DFT results

Within SOGGA11, MgIn5Se8 in I-4m2 is found to have a density of states within about 0.4 eV of the Fermi level of 0.248 states/eV per atom.
Within r²SCAN, SnCuAg2 in Pmmn is found to have a density of states within about 0.4 eV of the Fermi level of 0.264 states/eV per atom.
Within GGA-PBEsol, a neutral Co-on-Al antisite (Co_Al) in AlGa2Co3 in P4/mmm (24-atom supercell) is found to have a density of states within about 0.4 eV of the Fermi level of 0.683 states/eV per atom, a spin polarisation near the Fermi level of -15.21 %, a net spin moment of the cell of 3.567 μB and a largest spin moment on one atom of 1.623 μB.
A neutral Ga-on-Y antisite (Ga_Y) in Ga2Zn2YSr in P-3m1 (24-atom supercell) was studied in r²SCAN, where its density of states within about 0.4 eV of the Fermi level equals 0.410 states/eV per atom.
Within r²SCAN, Pb substituting for Li in MgLi3 in Pm-3m (1 in 24) is found to have a density of states within about 0.4 eV of the Fermi level of 0.407 states/eV per atom.
NiPdPtCr in F222 was studied in rMS-RPBEl (remark: doubtful), where its density of states within about 0.4 eV of the Fermi level equals 0.930 states/eV per atom and its largest spin moment on one atom equals 2.829 μB.
Within r2SCAN+SOC, a neutral vacant Ti site (Va_Ti) in Ti2NbHf2C5 in R-3m (40-atom supercell) is found to have a density of states within about 0.4 eV of the Fermi level of 0.228 states/eV per atom.
Within AM05, a neutral O interstitial in Ca4CuGa in I422 (24-atom cell) is found to have a density of states within about 0.4 eV of the Fermi level of 0.799 states/eV per atom.
Within GGA-PBEsol, GaSr3O in Pm-3m is found to have a density of states within about 0.4 eV of the Fermi level of 0.703 states/eV per atom, a shear modulus (Hill average) of 22.40 GPa, a Young's modulus (Hill average) of 57.19 GPa, an elastic constant C11 of 60.99 GPa, an elastic constant C12 of 33.56 GPa and an elastic constant C44 of 31.11 GPa.
Within GGA-PBEsol, a substitutional Zr impurity at the Y site (Zr_Y) (next to 2 As and 4 Se) in Y4AsSe3 in I4/mmm (substituted fraction x = 1/16) is found to have a density of states within about 0.4 eV of the Fermi level of 0.431 states/eV per atom.
A neutral vacant In site (Va_In) (13-fold site) in In6Pd5 in C2/m (33-atom supercell) was studied in r²SCAN, where its density of states within about 0.4 eV of the Fermi level equals 0.354 states/eV per atom.
Within TASK, a neutral Al vacancy (10-fold site) in Ir2CuAl4 in R-3m (49-atom cell) is found to have a density of states within about 0.4 eV of the Fermi level of 0.206 states/eV per atom.
A neutral Pd-on-Sb antisite (Pd_Sb) (5-fold site) in BiPd4La2Sb3 in P-4m2 (30-atom supercell) was studied in GGA-PBEsol, where its density of states within about 0.4 eV of the Fermi level equals 0.493 states/eV per atom.
A substitutional Pb impurity at the Ru site (Pb_Ru) in Ru2ZrBa3O9 in P63/mmc (substituted fraction x = 1/4) was studied in BEEF-vdW, where its density of states within about 0.4 eV of the Fermi level equals 0.456 states/eV per atom.
Within r²SCAN, a neutral vacant As site (Va_As) (next to 4 Al) in Al3GaN2As2 in P3m1 (32-atom supercell) is found to have a density of states within about 0.4 eV of the Fermi level of 0.112 states/eV per atom.
A substitutional Al impurity at the Fe site (Al_Fe) in Fe3Se4 in R-3 (substituted fraction x = 1/12) was studied in BEEF-vdW, where its density of states within about 0.4 eV of the Fermi level equals 0.671 states/eV per atom, its spin polarisation near the Fermi level equals -12.62 %, its net spin moment of the cell equals 15.45 μB and its largest spin moment on one atom equals 1.704 μB.
Within GGA-PBEsol, NiFe7 in R-3m is found to have a density of states within about 0.4 eV of the Fermi level of 1.069 states/eV per atom, a spin polarisation near the Fermi level of -8.60 % and a largest spin moment on one atom of 2.521 μB.
Within DFT-LDA, RhNiAl2 in P4/mmm is found to have a density of states within about 0.4 eV of the Fermi level of 0.461 states/eV per atom.
Rh substituting for Ir (next to 6 Al, 4 Ir, 2 Ru and 2 Ti) in Ti2Ru3Ir3Al4 in Imm2 (1 in 6) was studied in r2SCAN+rVV10, where its density of states within about 0.4 eV of the Fermi level equals 0.251 states/eV per atom.
GaInZn in P-1 was studied in GGA-PBEsol, where its density of states within about 0.4 eV of the Fermi level equals 0.344 states/eV per atom.
Within r²SCAN, a substitutional Ge impurity at the Ga site (Ge_Ga) in GaZnIr2 in Fm-3m (substituted fraction x = 1/8) is found to have a density of states within about 0.4 eV of the Fermi level of 0.244 states/eV per atom.
Within r²SCAN, a substitutional B impurity at the O site (B_O) (site 2 of 2) in Ir3Ba2O9 in I23 (substituted fraction x = 1/18) is found to have a density of states within about 0.4 eV of the Fermi level of 0.518 states/eV per atom.
A substitutional Sb impurity at the Mo site (Sb_Mo) in MoTaN in P4/nmm (substituted fraction x = 1/8) was studied in HSE, where its density of states within about 0.4 eV of the Fermi level equals 0.193 states/eV per atom.
Within GGA-PBEsol, a substitutional Li impurity at the Cu site (Li_Cu) in InCuPd2 in P4/mmm (substituted fraction x = 1/8) is found to have a density of states within about 0.4 eV of the Fermi level of 0.252 states/eV per atom.